Zr-Rh-Zn compound ZrRh₃Zn₂ (P3̄m1), (101̄0)-oriented surface, slab thickness = 11.3 Å by HSE03 => calculated band gap 0.00 eV
barium zinc selenide (BaZnSe₂) (P4₂/m) by DFT (PBEsol) => calculated band gap 1.91 eV
AgSn2Sb (R-3m) by r2SCAN+SOC => calculated band gap 0.00 eV
copper zinc arsenide (CuZnAs) (P6₃mc) by HSE06 hybrid DFT (remark: doubtful) => calculated band gap 0.21 eV
Ge₄Se₅O₃ (P1) by GW (G₀W₀@r2SCAN) => calculated band gap 3.11 eV
MnBSi (P21/m), (010) surface, 7.1 Å film by DFT-LDA => calculated band gap 0.00 eV
Sr2PbO4-type dicadmium stannate by r2SCAN meta-GGA => calculated band gap 1.13 eV
NaTl2AlF6 (Fm-3m) by HSEsol+SOC => calculated band gap 5.35 eV
YZnNiGe2 (I-4m2), (100) surface, 4.0 Å film by HSE06 hybrid DFT => calculated band gap 0.00 eV
Co4V2Si3Ge (Amm2) by r2SCAN+rVV10 => calculated band gap 0.00 eV
Al₂In₂PSb₃ (010) surface (Cm), slab thickness = 8.7 Å by HSE06 hybrid DFT => calculated band gap 1.53 eV
Tl₃AsSeS₂ (Cm) by GW (G₀W₀@PBE) => calculated band gap 1.51 eV